## a free-standing (001) film of 8 cation layers cut from polar orthorhombic (Pca21) HfO2, polar axis c, 1×2 cell, with 1 × (O²⁻ added on the positive face and O²⁻ taken off on the negative face) per 52 Å² cell
LDA on r2SCAN+rVV10 geometries results
remark: not checked against measurements; rough, as the bare film leaves this phase
energy change from the bare film (per pair of charges put on the faces, negative if favorable): 3.084 eV

## free pair of neutral hydrogen atoms, lowest electronic state found, relative to the separate atoms
scalar-relativistic r2SCAN results
remark: not checked against measurements
interaction energy (0.05 Å apart): 236.9 eV
interaction energy (0.07 Å apart): 155.3 eV
interaction energy (0.1 Å apart): 94.72 eV
interaction energy (0.125 Å apart): 67.01 eV
interaction energy (0.15 Å apart): 48.97 eV
interaction energy (0.2 Å apart): 27.40 eV

## corundum (Al$_{2}$O$_{3}$), hydrogen–chlorine complex (H$_{i}$–Cl$_{O}$), charge +1, spin 1/2, about C1 symmetry
PBEsol on HSE06 geometries results
remark: this charge is never the stable one
net spin on all the Al atoms: 0.04 electrons
net spin on all the Cl atoms: 0.00 electrons
net spin on all the H atoms: 0.59 electrons
net spin on all the O atoms: 0.37 electrons

## amorphous form of InGaZnO$_{4}$, O atom (bonded to 1 In and 2 Ga; 1.96 Å from the defect) at an O vacancy holding two H (charge +2; as one H on metal and a hydroxyl; the missing O was bonded to 1 In and 2 Ga; nearest metals Ga at 1.9 Å, Ga at 2.1 Å, In at 2.3 Å, Zn at 2.9 Å and Zn at 3.1 Å)
DFT (r2SCAN) results
remark: not checked against measurements; a learned potential made the glass; includes a lasting rearrangement of the glass; without the cell's charged background, about 0.2 eV higher per unit of positive charge; with the core hole its sign may differ
initial-state O 1s binding-energy shift (relative to its element's mean in the defect-free film): 0.46 eV
initial-state O 1s binding-energy shift (relative to the same atom without the defect): 0.04 eV

## ClF3 adsorbed on Si(100)-(2×1), with one H on each dimer atom, coverage 0.85 per nm², intact
RPBE-D3//r2SCAN+rVV10 results
remark: not checked against measurements; at best metastable, as a reacted form is lower in r2SCAN+rVV10
adsorption energy (negative if bound): -0.37 eV

## gas-phase reaction MoF3 → MoF2 + F
r2SCAN-D4//PBE0-D3(BJ) results
reaction enthalpy at 298 K: 530.9 kJ/mol

## wurtzite GaN, erbium substituting for gallium (Er$_{Ga}$), neutral, 1e20 defects/cm³, averaged over directions
HSE06 (partly with r2SCAN force constants) + T-matrix and Boltzmann transport results
remark: the same calculation in r2SCAN missed its lab check; from a small supercell, whose images affect the defect strongly
reduction of the lattice thermal conductivity at 300 K: 58 %
added thermal resistivity at 300 K: 5.8 m K/kW

## gaseous Ni(CO)2(PF3)⁺, doublet, cation of: dicarbonyl(trifluorophosphine)nickel
ωB97X-D3(BJ) results
Hirshfeld charge on the Ni atom: 0.21 e
Hirshfeld charge on each carbonyl ligand: 0.24 e
Hirshfeld charge on the trifluorophosphine ligand: 0.32 e
Hirshfeld spin population on the Ni atom: 0.88
Hirshfeld spin population on each carbonyl ligand: 0.04
Hirshfeld spin population on the trifluorophosphine ligand: 0.04

## amorphous indium gallium oxide with an atomic In:Ga ratio of 1:2, O atom (bonded to 3 Ga; 3.79 Å from the defect) at an O vacancy (charge +2; the missing O was bonded to 4 Ga; nearest metals Ga at 2.1 Å, Ga at 2.1 Å, Ga at 2.1 Å, Ga at 2.2 Å and Ga at 3.3 Å)
DFT (r2SCAN) results
remark: such values missed their lab check; a learned potential made the glass
quadrupole coupling C_Q of ¹⁷O: 6.00 MHz
field-gradient asymmetry η: 0.24

## La-doped wurtzite Al$_{0.75}$Sc$_{0.25}$N with La on 4.17% of cation sites, stress-free, one quasi-random Al34Sc12La2N48 cell, single domain
DFT (LDA) results
remark: not checked against measurements
elastic constant C11: 298 GPa
elastic constant C12: 149 GPa
elastic constant C13: 130 GPa
elastic constant C33: 236 GPa
elastic constant C44: 90 GPa

## gas-phase dissociative electron attachment e⁻ + Ti(NHMe)(OMe)3 → Ti(NHMe)(OMe)2 + OCH3⁻
r2SCAN-D4//ωB97X-D3(BJ) results
remark: not checked against measurements
thermochemical threshold energy at 0 K: 2.71 eV

## clean (0001) facet of Ru, tetraisopropoxohafnium adsorbed on a full inhibitor layer of aniline (bound by aniline → C6H6N* + ½ H2; 1.9 per nm²), 1.57 nm² cell
r2SCAN+rVV10 results
shortest distance from the molecule's O to the surface's Ru: 2.28 Å
shortest distance from the molecule's Hf to an inhibitor's N: 2.23 Å
height of the precursor's Hf above the undisturbed layer's top heavy atom: 1.2 Å
net Bader charge of the adsorbed molecule: -0.05 e

## amorphous In-Ga-Zn oxide (In:Ga:Zn = 4:2:3), Zn atom (bonded to 5 O; 3.67 Å from the defect) at an O vacancy holding one H (charge +1; as H on metal; the missing O was bonded to 1 In, 1 Ga and 2 Zn; nearest metals Zn at 1.9 Å, Zn at 2.0 Å, Ga at 2.9 Å, Ga at 3.0 Å and In at 3.7 Å)
DFT (r2SCAN) results
remark: not checked against measurements; a learned potential made the glass; includes a lasting rearrangement of the glass; without the cell's charged background, about 0.2 eV higher per unit of positive charge; with the core hole its sign may differ
initial-state Zn 1s binding-energy shift (relative to its element's mean in the defect-free film): -0.01 eV
initial-state Zn 1s binding-energy shift (relative to the same atom without the defect): -0.10 eV

## the gas-phase dissociative electron attachment e⁻ + SnMe2(OMe) → SnMe(OMe)⁻ + CH3
CCSD(T)//ωB97X-D3(BJ) results
remark: not checked against measurements
thermochemical threshold energy at 0 K: 0.53 eV

## silicon dangling bond with two Si neighbors and one O neighbor, near the interface between Si(001) and SiO$_{2}$, 1.2 Å into the Si from interface 1, total charge 0, reaction: Si• + H2O → Si-OH + H
HISS results
remark: one path at one site in one model; the released atom ends up bonded, not free; an end point may not be fully relaxed; the path dips below its start; not checked against measurements
energy of the initial state relative to the neutral dangling bond alone and H2O in the gas: -0.18 eV

## CH$_{3}$NH$_{2}$_ads → CH$_{3}$NH_ads + H_ads on silicon-terminated tetragonal WSi$_{2}$(112)
r2SCAN+rVV10//rev-vdW-DF2 results
remark: the same calculation in rev-vdW-DF2 missed its lab check
activation barrier from the adsorbed reactant: 0.98 eV
energy of the transition state relative to the gas-phase reactant: -0.48 eV

## reaction MoCl$_{5}$(NCO)⁺(g, rearranged) → MoCl$_{4}$(NCO)(g) + Cl⁺(g)
ωB97M-V//ωB97X-D3(BJ) results
remark: not checked against measurements; far from the other functionals
dissociation energy at 0 K: 5.27 eV

## (101) surface of α-cristobalite SiO$_{2}$ with 4.9 Q³ silanols/nm², band of the Si-O stretch of OH bonded to Si (mixed with the motion of the slab's own bonds; the higher in wavenumber of 2 such; one mode per cell) at the reacting site after the step O-H* + MoOCl4 → O-MoOCl3* + HCl, 1.6 nm² cell
rev-vdW-DF2 results
remark: not checked against measurements; the product may have lower forms
infrared intensity (per cell, field normal to the surface): 52 km/mol

## monoclinic (P21/c) Hf0.5Zr0.5O2 with Nd on 18.8% of the cation sites and compensating vacancies on 4.69% of the O sites, stress-free, one quasi-random Hf13Zr13Nd6O61 cell
HSE06 on r2SCAN+rVV10 geometries results
remark: not checked against measurements; the polar phase is strongly distorted; a more distorted form of the stress-free monoclinic phase is lower; 4f levels left out
highest filled level relative to the polar Pca21 phase's (aligned at the anions): -0.07 eV
lowest empty level relative to the polar Pca21 phase's (aligned at the anions): 0.02 eV

## amorphous indium zinc oxide with an atomic In:Zn ratio of 1:2, O atom (bonded to 1 In and 3 Zn; 3.18 Å from the defect) at an O vacancy (charge 0; the missing O was bonded to 2 In and 2 Zn; nearest metals Zn at 1.7 Å, In at 1.8 Å, In at 2.1 Å, Zn at 2.9 Å and Zn at 3.5 Å)
HSE06 on r2SCAN geometries results
remark: such values missed their lab check; a learned potential made the glass; it may ionize in a larger cell
quadrupole coupling C_Q of ¹⁷O: 2.79 MHz

## gas-phase reaction AsH2(OtBu) → AsH2 + OtBu
PBE0-D3(BJ) results
remark: not checked against measurements
bond dissociation enthalpy at 298 K: 261.2 kJ/mol
reaction entropy at 298 K and 1 bar: 166 J/(mol K)

## the reaction cyclo[CCH(O)CHCHCHCH]* → CHCHCHCHCCHO* on Ir(211)
RPBE//rev-vdW-DF2 results
remark: not checked against measurements
reaction energy (each species adsorbed separately): -1.36 eV

## a stack of amorphous Al2O3 on amorphous SiO2, interface 2
HISS results
remark: one small model of the interface; the same calculation in HSE06 missed its lab check
valence band offset (VBM of amorphous Al2O3 less that of amorphous SiO2): 0.54 eV
conduction band offset (CBM of amorphous SiO2 less that of amorphous Al2O3): 1.49 eV

## CH$_{3}$CH$_{2}$CH$_{2}$CH$_{2}$_ads → CH$_{3}$CH$_{2}$CH$_{2}$CH_ads + H_ads on silicon-terminated CoSi$_{2}$(111)
optB88-vdW//rev-vdW-DF2 results
remark: the same calculation in rev-vdW-DF2 missed its lab check
activation barrier from the adsorbed reactant: 0.69 eV